## clean Si(001)-2×1 with rebonded SB steps, reaction SiHCl3(g) → SiCl3* + H* (dissociative adsorption) at the two atoms of the upper terrace's last dimer (bare Si and bare Si), 4.73 nm² cell
transition-state theory on HSE06-D3(BJ)//r²SCAN+rVV10 results
remark: r2SCAN+rVV10 missed its lab check on barriers; the steps were kept buckled, though a level form with spins is lower in some methods
log10 of the rate constant of crossing the barrier in s⁻¹ (from the adsorbed state, 800 °C): 10.0
log10 of the rate constant of crossing the barrier in s⁻¹ (from the adsorbed state, 1000 °C): 10.3